DFT results

* elementary step NH3* + Cl* ⟶ NH2* + HCl* on Cl-precovered Rh(111) at 4.0 Cl per nm², slab area 1.01 × 10⁻¹⁴ cm² per cell: harmonic transition-state theory on rev-vdW-DF2 (remark: this method missed its lab check on clean surfaces' barriers; an adsorbed state may be short-lived; only an estimate, as no saddle converged) log10 of the backward rate constant in s⁻¹ (300 °C, per site at unit coverages) 10.6
* gaseous Rh(Me-amd), name: (N,N'-dimethylacetamidinato)rhodium: PBE0-D3(BJ)//ωB97X-D3(BJ) (remark: not checked against measurements; a ground state's spin is unsure) vertical ionization energy 6.28 eV, adiabatic ionization energy 6.14 eV, adiabatic electron affinity 0.43 eV, anion vertical detachment energy 0.59 eV
* Lu6Ni2Ga [Immm], r2SCAN structure, axes a < b < c: LAK ballistic conductance per area (across the (001) plane) 0.169 ×10¹⁵ S/m², ballistic conductance per area (across the (100) plane) 0.287 ×10¹⁵ S/m², ballistic conductance per area (across the (010) plane) 0.207 ×10¹⁵ S/m², ballistic conductance per area (across the (110) plane) 0.248 ×10¹⁵ S/m², ballistic conductance per area (across the (101) plane) 0.242 ×10¹⁵ S/m², ballistic conductance per area (across the (011) plane) 0.192 ×10¹⁵ S/m²
* iridium (111) surface, bare before adsorption, with 5.2 × 10¹⁴ Br atoms/cm² adsorbed, reaction 1/2 Br2(g) → Br(surface), periodic surface cell, 0.76 nm² in area: rev-vdW-DF2//r2SCAN+rVV10 (remark: r2SCAN+rVV10 missed its lab check) mean reaction energy (from zero up to this coverage) -1.70 eV, mean reaction energy (from 3.9 per nm² up to this coverage) -1.61 eV
* N on O's site in amorphous In-Ga oxide (In:Ga = 3:1), at an O site originally bonded to Ga at 2.01 Å, In at 2.07 Å, In at 2.08 Å, In at 2.28 Å: HISS (remark: a learned potential made the glass; not checked against measurements, and a related check on crystals missed; a single hole may be bound too weakly; one site in one model) transition level below conduction band (+1/0) 0.96 eV, transition level below conduction band (0/-1) 1.22 eV, transition level above valence band (+1/0) 2.19 eV, transition level above valence band (0/-1) 1.93 eV
* dissociation of adsorbed Si3H8 into adsorbed SiH3SiH2 and SiH3 on the Si-terminated TaSi2(10-12) surface: rev-vdW-DF2 (remark: the barrier may be too low, as DFT didn't follow the whole path; it probably has a faster way to split; an earlier saddle may be higher) Si-Si distance in the transition state (breaking bond) 3.52 Å, magnitude of the transition state's imaginary frequency (rigid slab) 107 cm-1, net Bader charge on the adsorbate in the transition state -0.83 e, zero-point correction to the forward barrier -0.06 eV
* a-TiO2 with an OH site density of 4.1 sites/nm², reaction [C2H3O2]* + Ru(tmm)(CO)3 → [C2H3O2]Ru(tmm)(CO)2* + CO (Ru(tmm)(CO)3 = tricarbonyl(trimethylenemethane)ruthenium) at a full inhibitor layer of acetic acid (bound by AcOH + OH* → C2H3O2* + H2O; 4.1 per nm²), less one molecule per cell,, 10 Pa gas pressure, 1.46 nm² cell: transition-state theory on optB88-vdW//r2SCAN+rVV10 (remark: not checked against measurements; an unconfirmed saddle; one patch of a glass that a learned potential made; with estimated vibrations) log10 of the net rate per site in s⁻¹, ignoring competing reactions (150 °C) -13.5, log10 of the net rate per site in s⁻¹, ignoring competing reactions (250 °C) -11.2, log10 of the net rate per site in s⁻¹, ignoring competing reactions (350 °C) -9.6
* non-crystalline Ga-Zn oxide of metal composition Ga:Zn = 2:1, Ga atom (neighbours O at 1.80, 1.88, 1.88 and 1.90 Å; nearest metal Zn at 3.04 Å), pristine structure from quench run 2: r²SCAN (remark: not checked against measurements; a learned potential made the glass) initial-state Ga 1s binding-energy shift (relative to its element's mean in the defect-free film) -0.18 eV